r2SCAN meta-GGA run on orthorhombic Sc2InSe4 in Cmcm, orthorhombic finished: formation energy = -1.49 eV/atom
r2SCAN meta-GGA run on hexagonal Sc3In (10-11) surface finished: surface energy per unit area = 1.41 J/m²
r²SCAN (on a learned potential's structures, which DFT didn't relax again where its forces were small, with any size correction from that potential's own relaxations) run on orthorhombic rubidium triborate in P212121, orthorhombic (remark: here with no correction for the supercell's size) finished: lowest energy barrier for long-range migration of interstitial Cu = 1.02 eV
r2SCAN meta-GGA run on CuPd5Se8 in F-43m finished: density = 7.03 g cm⁻³, energy relative to competing phases = 21 meV per atom, E_coh = 3.50 eV/atom, electronic DOS g(E_F) = 0.50 per eV per atom
r2SCAN meta-GGA run on Ti6IrZn in Pm-3, (321) surface finished: workfunction = 3.59 eV
r2SCAN meta-GGA run on cubic FeBe3 in Pm-3m, cubic finished: max. atomic moment = 1.85 μ_B, spontaneous magnetization = 0.59 T, magnitude of the spin polarization at the Fermi level = 57 %, min(E_non-FM) − E_FM = 184 meV per magnetic atom
r2SCAN meta-GGA run on monoclinic Ag2HgSnSe2S2 in C2, monoclinic finished: r2SCAN electronic dielectric constant = 10.11
r2SCAN meta-GGA run on rhombohedral Li2Cu3Ga (01-12) surface in R-3m, rhombohedral finished: surface energy per unit area = 1.05 J/m²
r2SCAN meta-GGA run on hexagonal Gd2OSeF2 in P63/m, hexagonal finished: modulus of rigidity (G) = 51 GPa, Young's modulus (Y) = 129 GPa
r²SCAN+rVV10 run on triclinic Rb2PbO2 (0 1 0) surface in P-1, triclinic finished: surface energy per unit area = 0.33 J/m²
r2SCAN meta-GGA run on trigonal zirconium molybdate in P-3m1, trigonal finished: formation energy = -2.53 eV/atom
HSE06+D3 run on Bi2SnTe4 in R-3m finished: computed band gap = 0.61 eV
r²SCAN+rVV10 run on cubic CaAu2In in Fm-3m, cubic finished: formation energy = -0.63 eV/atom
HSE06, as a correction to r²SCAN+rVV10 run on tetragonal MgHg4Te5 (1 0 0) surface in I-4, tetragonal finished: ionization energy of the lowest-energy surface (HSE06) = 5.14 eV, electron affinity (EA) from the HSE06 hybrid functional = 4.38 eV
r²SCAN+rVV10 run on KCa(CO3)F in P-6m2 finished: density = 2.68 g cm⁻³, energy relative to competing phases = 4 meV per atom, E_coh = 5.56 eV/atom
HSE06 hybrid DFT run on K2AgNbS4 in Fddd finished: computed band gap = 3.06 eV